DFT results

With DFT-PBEsol, we obtain for Sc$_2$SbAsO$_8$ (P$\bar{1}$, #2) a hole mass (harmonic mean over directions) of 1.970 m_e, a median energy of the optical transitions of 7.924 eV and an energy of mixing from ScSbO4 and ScAsO4 in the P21/c structure of 7.123 meV/atom.

Calculations on Al6PAs5 (Cm) with DFT (LDA) yield a hole mass (harmonic mean over directions) of 0.246 m_e.

With DFT-r2SCAN, we obtain for Mg$_2$GaBiN$_4$ (Pmc2$_1$, #26) (remark: doubtful) a hole mass (harmonic mean over directions) of 1.805 m_e.

With DFT-PBEsol, we obtain for orthorhombic SSeTeZn3 (Imm2) a hole mass (harmonic mean over directions) of 0.231 m_e, a shear modulus (Hill average) of 28.29 GPa, a Young's modulus (Hill average) of 73.84 GPa, a Poisson's ratio (Hill average) of 0.305 and a longitudinal speed of sound in a polycrystal of 4.394 km/s.

Calculations on PbMgAsO$_4$Cl (C2/c, #15) with DFT-PBEsol (remark: doubtful) yield a hole mass (harmonic mean over directions) of 2.371 m_e.

Calculations on La$_5$Lu$_3$Si$_8$O$_{28}$ (P1, #1) with DFT-r2SCAN yield a hole mass (harmonic mean over directions) of 4.996 m_e, a highest zone-centre vibration of the computed cell of 1018 cm⁻¹ and an energy of mixing from Lu2Si2O7 and La2Si2O7 in the P43212 structure of 20.33 meV/atom.

Calculations on Ba2SrTi2O7 (Cmmm) with DFT-r2SCAN (remark: doubtful) yield a hole mass (harmonic mean over directions) of 1.386 m_e.

Calculations on BaSnO$_2$ (Pmmn, #59) with DFT-PBEsol yield a hole mass (harmonic mean over directions) of 1.627 m_e and a highest zone-centre vibration of the computed cell of 644.2 cm⁻¹.

Calculations on a two-dimensional (2D) nanosheet of ordered MoSSe$_{0.5}$Te$_{0.5}$ (Pm, #6) (2 layers) with rVV10 yield a hole mass (harmonic mean over directions) of 3.000 m_e.

Calculations on BeCd$_4$Se$_4$S (I$\bar{4}$, #82) with mTASK yield a hole mass (harmonic mean over directions) of 0.391 m_e.

Calculations on Hg$_4$Mg$_8$TeS$_7$Se$_4$ (P3m1, #156) with DFT-r2SCAN yield a hole mass (harmonic mean over directions) of 0.314 m_e.

With DFT-PBEsol, we obtain for orthorhombic Cl3RbSr (Pnma) (remark: doubtful) a hole mass (harmonic mean over directions) of 1.550 m_e.